crystal & space group & case & method & remark & result & measured \\
\hline
an interstitial O2 molecule in amorphous Ga2O3 & - & at a site beside a void where it rests at charge 0 as a triplet O2 molecule, with O bonded to no metal, and O bonded to no metal & DD-PBE0 & a learned potential made the glass; not checked against measurements, and a related check on crystals missed; one site in one model & (0/−2) transition level below the conduction band 1.65 eV; (0/−1) acceptor level below the conduction band 1.64 eV; (−1/−2) double acceptor level below the conduction band 1.66 eV & - \\
amorphous oxide with a metal composition of In:Ga:Zn = 2:3:1 & - & O atom (neighbours Ga at 1.83 Å (which has 4 O), Ga at 1.84 Å (4 O), Zn at 2.06 Å (4 O)), quenched sample no. 1, free of defects & HSE06 ΔSCF on r2SCAN geometries & not checked against measurements; a learned potential made the glass & E$_{B}$(O 1s) − ⟨E$_{B}$(O 1s, defect-free film)⟩ 0.35 eV & - \\
(101)-oriented Al$_{3}$Ta surface & I4/mmm & outer planes as cut: Al/Ta/Al/Al at depths of 0.0/0.9/1.8/2.6 Å, axes: 3.8 × 3.8 × 8.6 Å & r2SCAN+rVV10//rev-vdW-DF2 & not checked against measurements & E$_{vac}$ − E$_{F}$ 4.57 eV & Al3Ta (phase not stated): work function 3 eV (1500 K, approximate) \\
polar orthorhombic (Pca21) ZrO$_{2}$ with Sr on 3.12% of the cation sites and compensating vacancies on 1.56% of the O sites & - & (111)-oriented film, ε = -1% (biaxial), one Zr$_{31}$SrO$_{63}$ special quasirandom structure, monodomain, x1 along the long cell axis, x3 along P referenced to fluorite & r2SCAN+rVV10 & not checked against measurements & stiffness tensor element c$_{44}$ 86 GPa; stiffness tensor element c$_{55}$ 87 GPa; stiffness tensor element c$_{66}$ 118 GPa & - \\
Mo3Al & Pm-3n & O trapped at a vacancy of Mo, O next to 1 Al and 3 Mo, including the vacancy's formation, O taken from O2 gas, removed Mo referred to the pure element & r2SCAN+rVV10 on rescaled r2SCAN geometries & not checked against measurements & solution energy E$_{sol}$ excluding zero-point energy 1.09 eV; impurity solution energy after r2SCAN zero-point correction 1.11 eV & - \\
amorphous HfO2 with 6.7 OH per nm² & - & reaction [C6H13S]* + Hf(NMe2)4 → NMe2* + [C6H13S]Hf(NMe2)3 (Hf(NMe2)4 = tetrakis(dimethylamido)hafnium) at a full inhibitor layer of hexanethiol (bound by HexSH + OH* → C6H13S* + H2O; 4.2 per nm²), 1.19 nm² cell & r2SCAN+rVV10 & not checked against measurements; one patch of a glass that a learned potential made; the separated products may be too high & energy of the separated products relative to the separated reactants 1.87 eV & - \\
polar orthorhombic (Pca21) ZrO$_{2}$ with K on 6.25% of the cation sites and compensating vacancies on 4.69% of the O sites & - & cell and ions relaxed to zero stress, single Zr$_{30}$K$_{2}$O$_{61}$ SQS cell & r2SCAN+rVV10 & a more distorted form of the stress-free polar phase is lower & density ρ 5.736 g/cc; effective polar phonon wavenumber 300 cm⁻¹ & - \\
amorphous phase of InGaZnO$_{4}$ (270 K/ps quench) & - & Zn atom (bonded to 4 O and 1 H; to 4 O without the defect; 1.72 Å from the defect) at an O vacancy holding two H (charge +2; as one H on metal and a hydroxyl; the missing O was bonded to 3 Zn; nearest metals Zn at 1.8 Å, Zn at 2.2 Å, Zn at 2.5 Å, Zn at 3.2 Å and In at 3.7 Å) & HSE06 on r2SCAN geometries & such values missed their lab check; a learned potential made the glass & ⁶⁷Zn quadrupole coupling constant (C_Q) 13.0 MHz & - \\
H-free a-SiO_xC_y with 9 at.% C (cell composition Si$_{42}$C$_{10}$O$_{64}$) & - & reaction Si-O + H2O → Si-OH + H-O of one molecule with one Si-O bond, single site chosen for a low-energy TS and product: bond length 1.68 Å, Si under attack bound to 3 O and 1 C, departing O bound to 2 Si with a bond angle of 125° & r2SCAN on r2SCAN+rVV10 geometries & the same calculation in r2SCAN+rVV10 missed its lab check on reaction energies; the glass is a bond-switching model & E(product) − E(empty glass) − E(free molecule) -1.43 eV & - \\
pristine CoSi$_{2}$(111) terminated by a complete Si–Co–Si triple layer & - & Ge atom (in Cl3Ge; bonded to 3 Cl, and to Co of the surface) of reacted GeCl4 (split into Cl3Ge (on Co and Si) and Cl (on Co and Si)), at a coverage of 0.91/nm² & PBEsol ΔSCF on r2SCAN+rVV10 geometries & not checked against measurements; a 3p hole stands in for the 3d one; other products may be lower & Ge 3d5/2 binding energy shift relative to Ge bonded to 4 Cl in gas-phase GeCl$_{4}$, with the work function of the adsorbate-free surface added -3.53 eV & - \\
a-Al$_{2}$O$_{3}$ with an OH site density of 7.2 sites/nm² & - & reaction O-H* + Mo(PhEt)2 → O-Mo(PhEt)(PhEt·H)* (Mo(PhEt)2 = bis(ethylbenzene)molybdenum) at a full inhibitor layer of acetic acid (bound by AcOH + OH* → C2H3O2* + H2O; 5.4 per nm²), lateral cell area 1.11 nm², under 10 Pa of gas & transition-state theory on r2SCAN+rVV10 & not checked against measurements; a spectator ligand has slipped on or left its metal; an unconfirmed saddle; one patch of a glass that a learned potential made; the product can fall back, so it assumes a further step that takes 1 s; the reference layer relaxed to a lower form; the slab has a lower form; with estimated vibrations & common logarithm of the net per-site reaction rate in s⁻¹ at 150 °C, competition from other reactions ignored -50.1; common logarithm of the net per-site reaction rate in s⁻¹ at 250 °C, competition from other reactions ignored -41.4; common logarithm of the net per-site reaction rate in s⁻¹ at 350 °C, competition from other reactions ignored -37.1 & - \\
cleavage of the Si–N bond of the silicon nitride cluster model Si(NH$_{2}$)(OH)$_{2}$-N(SiH$_{3}$)$_{2}$ by H$_{3}$PO$_{4}$ in aqueous solution & - & 1 M etchant, 3 more waters treated explicitly, associative channel & LC-ωPBE-D3(BJ)/SMD//B3LYP-D4 & this method missed its lab check; probably overstates the barrier, as another protonated group would leave first; ωB97M-V's Si-N barriers are far below those from measured etch rates & Gibbs free energy of activation ΔG‡ at 25 °C for the greatest climb from the reactants or any previously reached minimum 43.8 kJ/mol; log10 of the Eyring rate constant per bond (s⁻¹) at 25 °C and 1 M etchant 5.1 & - \\